amorphous InGaZnO4 (quenching rate = 3 K/ps) with one O atom replaced by F (mean over sites) was studied in DFT-r2SCAN (remark: a learned potential made the glass; not checked against measurements), where its reaction energy ΔE for V_O (charge 0) + ½F2 → filled site (charge +1) with E_F at the conduction band minimum (negative if favourable) equals -4.73 eV and its reaction energy ΔE for V_O (charge +2) + ½F2 → filled site (charge +1) with E_F at the conduction band minimum (negative if favourable) equals -4.62 eV.
Within HISS, the N_O defect in a-In-Ga-Zn-O with a cation ratio of In:Ga:Zn = 10:1:1 (at an O site originally bonded to Ga at 1.84 Å, In at 2.04 Å, In at 2.14 Å) (remark: a learned potential made the glass; not checked against measurements, and a related check on crystals missed; one site in one model) is found to have a reaction energy ΔE for V_O (charge 0) + ½N2 → filled site (charge -1) with E_F at the conduction band minimum (negative if favourable) of 0.39 eV and a reaction energy ΔE for V_O (charge +2) + ½N2 → filled site (charge -1) with E_F at the conduction band minimum (negative if favourable) of -0.19 eV.
N_O in a-In2O3 (at an O site originally bonded to In at 2.06 Å, In at 2.13 Å, In at 2.21 Å, In at 2.44 Å) was studied in DFT-HSE06 (remark: a learned potential made the glass; not checked against measurements, and a related check on crystals missed; one site in one model), where its reaction energy ΔE for V_O (charge 0) + ½N2 → filled site (charge -1) with E_F at the conduction band minimum (negative if favourable) equals 1.16 eV.
Within DFT-r2SCAN, the F_O defect in a-In-Ga-Zn-O with a cation ratio of In:Ga:Zn = 2:3:1 (at an O site originally bonded to Ga at 1.91 Å, Zn at 1.95 Å, Zn at 1.98 Å, In at 2.20 Å) (remark: a learned potential made the glass; not checked against measurements; one site in one model; a lower form of another sort isn't counted) is found to have a reaction energy ΔE for V_O (charge 0) + ½F2 → filled site (charge +1) with E_F at the conduction band minimum (negative if favourable) of -3.92 eV and a reaction energy ΔE for V_O (charge +2) + ½F2 → filled site (charge +1) with E_F at the conduction band minimum (negative if favourable) of -4.33 eV.
F on O's site in amorphous In-Ga-Zn oxide (In:Ga:Zn = 3:1:2) (at an O site originally bonded to Ga at 1.90 Å, In at 2.04 Å, In at 2.20 Å) was studied in HSE06 (relaxed in HSE06) (remark: a learned potential made the glass; not checked against measurements; one site in one model), where its reaction energy ΔE for V_O (charge 0) + ½F2 → filled site (charge +1) with E_F at the conduction band minimum (negative if favourable) equals -4.47 eV and its reaction energy ΔE for V_O (charge +2) + ½F2 → filled site (charge +1) with E_F at the conduction band minimum (negative if favourable) equals -4.04 eV.
Within HSE06 (relaxed in HSE06), the F_O defect in a-In-Ga-Zn-O with a cation ratio of In:Ga:Zn = 1:4:1 (at an O site originally bonded to Ga at 1.91 Å, Zn at 1.92 Å, In at 2.44 Å) (remark: a learned potential made the glass; not checked against measurements; one site in one model) is found to have a reaction energy ΔE for V_O (charge 0) + ½F2 → filled site (charge +1) with E_F at the conduction band minimum (negative if favourable) of -4.58 eV and a reaction energy ΔE for V_O (charge +2) + ½F2 → filled site (charge +1) with E_F at the conduction band minimum (negative if favourable) of -4.41 eV.
the Cl_O defect in a-In-Ga-Zn-O with a cation ratio of In:Ga:Zn = 4:1:1 (at an O site originally bonded to Ga at 2.07 Å, In at 2.18 Å, In at 2.19 Å, In at 2.20 Å) was studied in HISS (remark: a learned potential made the glass; not checked against measurements; one site in one model), where its reaction energy ΔE for V_O (charge +2) + ½Cl2 → filled site (charge +1) with E_F at the conduction band minimum (negative if favourable) equals -0.80 eV.
Within DFT-r2SCAN, the N_O defect in a-In-Ga-Zn-O with a cation ratio of In:Ga:Zn = 1:3:2 (at an O site originally bonded to Ga at 1.82 Å, Zn at 1.99 Å, Zn at 2.00 Å, Zn at 2.02 Å) (remark: a learned potential made the glass; not checked against measurements, and a related check on crystals missed; one site in one model) is found to have a reaction energy ΔE for V_O (charge 0) + ½N2 → filled site (charge -1) with E_F at the conduction band minimum (negative if favourable) of 0.05 eV and a reaction energy ΔE for V_O (charge +2) + ½N2 → filled site (charge -1) with E_F at the conduction band minimum (negative if favourable) of 0.19 eV.